According to HSE06 hybrid DFT, CsKH2S2 (Pm) (+2% biaxial strain in the (100) plane, other dimensions held) has a theoretical lowest direct bandgap of 3.960 eV.